r²SCAN ΔSCF on r²SCAN+rVV10 geometries run on Si(100)-(2×1) with one OH and one H coadsorbed on each dimer in a non-alternating arrangement along the row, surface Si atom (bonded to O and 2 Si, and to C of the adsorbate; 1.4 Å below the adsorbate-free surface's top heavy atom) beside reacted 3-hexyne (inserted into a surface Si-Si bond), θ = 0.85 nm⁻² (remark: other products may be lower) finished: core-level Si 2p3/2 binding energy (from the vacuum level of the adsorbate-free surface, calibrated to one measured line) = 104.70 eV, core-level Si 2p3/2 binding-energy shift (relative to the substrate's own line) = 1.13 eV, initial-state part of the Si 2p3/2 shift (relative to the substrate's own line) = 0.55 eV, final-state (screening) part of the Si 2p3/2 shift (relative to the substrate's own line) = 0.58 eV
RPBE ΔSCF on r²SCAN+rVV10 geometries run on pristine CoSi₂(111) terminated by a complete Si–Co–Si triple layer, Si atom (bonded to 2 H and 2 I) of intact adsorbed SiH2I2, θ = 0.91 nm⁻² (remark: its lab check passed, but had no case like this; at best metastable, as a reacted form is lower) finished: core-level Si 2p3/2 binding energy (from the Fermi level, calibrated to one measured line) = 100.95 eV, core-level Si 2p3/2 binding-energy shift (relative to the substrate's own line) = 1.45 eV
r²SCAN ΔSCF on r²SCAN+rVV10 geometries run on dried amorphous SiO2, with strained, exposed Si and 1.4 free OH per nm², surface Si atom (bonded to H and 3 O; 1.4 Å below the adsorbate-free surface's top heavy atom) beside reacted SiH2I2 (split into HI2Si (on O) and H (on Si)), coverage 0.69 per nm² (remark: its lab check passed, but had no case like this; one small patch, and a learned potential made the glass; the surface is metastable, as it has a lower form; other products may be lower) finished: core-level Si 2p3/2 binding energy (from the vacuum level of the adsorbate-free surface, calibrated to one measured line) = 108.47 eV, core-level Si 2p3/2 binding-energy shift (relative to the substrate's own line) = -0.34 eV, initial-state part of the Si 2p3/2 shift (relative to the substrate's own line) = -0.37 eV, final-state (screening) part of the Si 2p3/2 shift (relative to the substrate's own line) = 0.03 eV
HSE06 ΔSCF on r²SCAN+rVV10 geometries run on bare amorphous InGaZnO4, Si atom (in SiH3; bonded to 3 H, and to O of the surface) of reacted SiH4 (split into SiH3 (on O) and H (on Ga)), coverage 0.86 per nm² (remark: its lab check passed, but had no case like this; one small patch, and a learned potential made the glass; other products may be lower) finished: core-level Si 2p3/2 binding energy (from the vacuum level of the adsorbate-free surface, calibrated to one measured line) = 106.37 eV
r²SCAN ΔSCF on r²SCAN+rVV10 geometries run on clean NiSi(010) surface (indexed in Pnma with b as the shortest axis), surface Si atom (bonded to 4 Ni and Si, and to Mo of the adsorbate; level with the adsorbate-free surface's top heavy atom) beside reacted Mo(CO)6 (split into C5MoO5 (on Ni and Si) and CO (on Ni)), θ = 0.89 nm⁻² (remark: its lab check passed, but had no case like this; the thin slab distorts; the surface is metastable, as it has a lower form; other products may be lower) finished: core-level Si 2p3/2 binding energy (from the Fermi level, calibrated to one measured line) = 99.33 eV, core-level Si 2p3/2 binding-energy shift (relative to the substrate's own line) = -0.23 eV, initial-state part of the Si 2p3/2 shift (relative to the substrate's own line) = -0.08 eV, final-state (screening) part of the Si 2p3/2 shift (relative to the substrate's own line) = -0.15 eV
r²SCAN ΔSCF on r²SCAN+rVV10 geometries run on bare β-Si3N4(0001), surface Si atom (bonded to 3 N, and to Cl of the adsorbate; 0.3 Å below the adsorbate-free surface's top heavy atom) beside intact adsorbed SiMe3Cl, coverage 0.67 per nm² (remark: its lab check passed, but had no case like this; the surface is metastable, as it has a lower form; at best metastable, as a reacted form is lower) finished: core-level Si 2p3/2 binding energy (from the vacuum level of the adsorbate-free surface, calibrated to one measured line) = 107.24 eV, core-level Si 2p3/2 binding-energy shift (relative to the substrate's own line) = 0.43 eV, initial-state part of the Si 2p3/2 shift (relative to the substrate's own line) = 0.49 eV, final-state (screening) part of the Si 2p3/2 shift (relative to the substrate's own line) = -0.06 eV
RPBE ΔSCF on r²SCAN+rVV10 geometries run on bare RuAl(110) surface, Si atom (in C3H9OSi; bonded to O and 3 C) of reacted SiMe3(OMe) (split into C3H9OSi (on Al and Ru) and CH3 (on Al and Ru)), θ = 1.00 nm⁻² (remark: its lab check passed, but had no case like this; other products may be lower) finished: core-level Si 2p3/2 binding energy (from the Fermi level, calibrated to one measured line) = 101.03 eV
r²SCAN ΔSCF on r²SCAN+rVV10 geometries run on bare Ru(0001), Si atom (in Cl2Si; bonded to 2 Cl, and to 3 Ru of the surface) of reacted SiH2Cl2 (split into Cl2Si (on Ru) and 2 × H (on Ru)), coverage 0.99 per nm² (remark: its lab check passed, but had no case like this; other products may be lower) finished: core-level Si 2p3/2 binding energy (from the Fermi level, calibrated to one measured line) = 100.20 eV
PBEsol ΔSCF on r²SCAN+rVV10 geometries run on gaseous methylsilane (SiH3Me), Si atom (bonded to 3 H and C), isolated, in vacuum finished: core-level Si 2p3/2 binding energy (from the vacuum level, calibrated to one measured line) = 106.66 eV, core-level Si 2p3/2 binding-energy shift (relative to Si bonded to 4 H in gaseous SiH4) = -0.44 eV
r²SCAN ΔSCF on r²SCAN+rVV10 geometries run on Ge(100)-(2×1) with one OH and one H coadsorbed on each dimer in a non-alternating arrangement along the row, Si atom (in C3H9Si; bonded to 3 C, and to O of the surface) of the adsorbed product of the step O-H* + SiMe3(NMe2) → O-SiMe3* + HNMe2, θ = 0.78 nm⁻² (remark: its lab check passed, but had no case like this; the product may have lower forms) finished: core-level Si 2p3/2 binding energy (from the vacuum level of the adsorbate-free surface, calibrated to one measured line) = 105.14 eV
HSE06 ΔSCF on r²SCAN+rVV10 geometries run on bare (-111) surface of monoclinic ZrO₂, Si atom (in C3H10NSi; bonded to N and 3 C) of reacted SiMe3(NHSiMe3) (split into C3H9Si (on O) and C3H10NSi (on Zr)), θ = 0.75 nm⁻² (remark: its lab check passed, but had no case like this; other products may be lower) finished: core-level Si 2p3/2 binding energy (from the vacuum level of the adsorbate-free surface, calibrated to one measured line) = 105.28 eV